Computed values

r2SCAN+rVV10 predicts that a Ge-for-Ga substitution (next to 1 Au and 2 Ga) in Sc$_3$Au$_2$Ga$_4$ (space group C2/m) (1 in 16) has a substitution energy of 0.21 eV.